rev-vdW-DF2//r²SCAN+rVV10 predicts that the reaction Ru(EtCp)2 → C14H17Ru* + H* (by C-H scission; Ru(EtCp)2 = bis(ethylcyclopentadienyl)ruthenium) at a full inhibitor layer of 1-hexene (bound by BuCHCH2 → C6H11* + ½ H2; 4.4 per nm²), less one molecule per cell, on clean Ru(0001) (1.57 nm² cell) (remark: not checked against measurements; an unconfirmed saddle) has an apparent barrier (transition state vs. separated reactants) of 0.01 eV, a transition-state energy relative to the adsorbed state of 0.89 eV and a shift of the transition-state energy by the inhibitor, inhibited less uninhibited surface, each at its best site of 1.85 eV.
rev-vdW-DF2//r²SCAN+rVV10 predicts that the reaction O-H* + InCp → O-In* + CpH (InCp = (cyclopentadienyl)indium) at a full inhibitor layer of (dimethylamino)trimethylsilane (bound by SiMe3(NMe2) + H* → SiC3H9* + C2H7N; 2.5 per nm²) on a-HfO2 slab with 6.7 surface OH per nm² (1.19 nm² cell) (remark: not checked against measurements; one patch of a glass that a learned potential made) has an apparent barrier (transition state vs. separated reactants) of 0.64 eV, a transition-state energy relative to the adsorbed state of 1.18 eV, a shift of the transition-state energy by the inhibitor, inhibited less uninhibited surface, each at its best site of 0.65 eV, an E(adsorbed products) − E(separated reactants) of -0.25 eV and a reaction energy between isolated reactants and isolated products of 0.15 eV.
ωB97M-V//r²SCAN+rVV10 gives the reaction Ru(chd)(CO)2* + H2 → RuH(CO)2(chd·H)* (and then RuC8H10O2 leaves to the gas) on β-Si3N4(0001) with 6.0 OH and 6.0 NH per nm², carrying the product of Ru(chd)(CO)3 → Ru(chd)(CO)2* + CO (1.50 nm² cell) (remark: not checked against measurements; a higher saddle may lie on the way; a lower path may exist; an unconfirmed saddle; the reference surface relaxed to a lower form; the saddle may be that of another motion; the slab has a lower form) an apparent barrier (transition state vs. separated reactants) of 0.75 eV.
optB88-vdW//r²SCAN+rVV10 predicts that the reaction ZrCl4 → ZrCl3* + Cl* at a full inhibitor layer of butanethiol (bound by BuSH → C4H9S* + ½ H2; 6.1 per nm²) on clean W(110) (1.48 nm² cell) (remark: not checked against measurements; the top may be a constrained point on the way into the layer) has an apparent barrier (transition state vs. separated reactants) of 3.57 eV.
r²SCAN+rVV10 predicts that the reaction [C4H3S]* + Mo(CO)6 → [C4H3S]Mo(CO)5* + CO at a full inhibitor layer of thiophene (bound by thiophene → C4H3S* + ½ H2; 3.9 per nm²), less one molecule per cell, on clean TiN (100) facet (1.78 nm² cell) (remark: not checked against measurements; from a constrained structure, not a true saddle) has an apparent barrier (transition state vs. separated reactants) of 0.73 eV and a transition-state energy relative to the adsorbed state of 1.83 eV.
HSE06-D3(BJ)//r²SCAN+rVV10 gives the reaction O-[C3H9Si]* + Mn(iPr-amd)2 → O-Mn(iPr-amd)* + [C3H9Si]iPr-amd (Mn(iPr-amd)2 = bis(N,N'-diisopropylacetamidinato)manganese) at a full inhibitor layer of (dimethylamino)trimethylsilane (bound by SiMe3(NMe2) + H* → SiC3H9* + C2H7N; 2.8 per nm²) on a-SiO2 slab with 4.1 surface OH per nm² (1.45 nm² cell) (remark: not checked against measurements; a higher saddle may lie on the way; an unconfirmed saddle; one patch of a glass that a learned potential made; the slab has a lower form) an apparent barrier (transition state vs. separated reactants) of 2.74 eV and a transition-state energy relative to the adsorbed state of 3.67 eV.
r²SCAN+rVV10 predicts that the reaction Mo(CO)6 → Mo(CO)5* + CO* at a full inhibitor layer of 3-hexyne (bound by hexyne → C6H9* + ½ H2; 3.3 per nm²), less one molecule per cell, on clean Mo(110) (1.54 nm² cell) (remark: not checked against measurements; from a constrained structure, not a true saddle; other bonds change too; the inhibitors move aside, over an unknown barrier; the top may be a constrained point on the way into the layer) has an apparent barrier (transition state vs. separated reactants) of -0.55 eV and a shift of the transition-state energy by the inhibitor, inhibited less uninhibited surface, each at its best site of 4.76 eV.
rev-vdW-DF2//r²SCAN+rVV10 predicts that the reaction [C4H9S]* + CoCp(CO)2 → [C4H9S]Co(C5H5)(CO)* + CO (CoCp(CO)2 = dicarbonyl(cyclopentadienyl)cobalt) at a full inhibitor layer of butanethiol (bound by BuSH → C4H9S* + ½ H2; 6.1 per nm²), less one molecule per cell, on clean Cu(111) (1.48 nm² cell) (remark: not checked against measurements; the top may be a constrained point on the way into the layer) has an apparent barrier (transition state vs. separated reactants) of 1.83 eV and a transition-state energy relative to the adsorbed state of 2.24 eV.
rev-vdW-DF2//r²SCAN+rVV10 predicts that the reaction [C2H3O2]* + MoCl5 → Cl* + [C2H3O2]MoCl4* at a full inhibitor layer of acetic acid (bound by AcOH + OH* → C2H3O2* + H2O; 4.1 per nm²) on amorphous MoO3 with an OH density of 4.1 nm⁻², as a model of native Mo oxide (1.46 nm² cell) (remark: not checked against measurements; a structure isn't fully relaxed; from a constrained structure, not a true saddle; one patch of a glass that a learned potential made; the reference layer relaxed to a lower form) has an apparent barrier (transition state vs. separated reactants) of 0.20 eV and a transition-state energy relative to the adsorbed state of 1.17 eV.
rev-vdW-DF2//r²SCAN+rVV10 gives the reaction O-[C3H9Si]* + Hf(NMe2)4 → O-Hf(NMe2)3* + [C3H9Si]NMe2 (Hf(NMe2)4 = tetrakis(dimethylamido)hafnium) at a full inhibitor layer of (dimethylamino)trimethylsilane (bound by SiMe3(NMe2) + H* → SiC3H9* + C2H7N; 2.3 per nm²) on hydroxylated rutile SnO2(110), with 4.7 terminal OH and 4.7 bridging OH per nm² (1.29 nm² cell) (remark: not checked against measurements; a higher saddle may lie on the way; an unconfirmed saddle; may be too low, as electrons probably enter the slab's coarsely sampled conduction band; other bonds change too; sensitive to the slab's thickness; the true top may be higher) an apparent barrier (transition state vs. separated reactants) of 1.23 eV and a transition-state energy relative to the adsorbed state of 1.80 eV.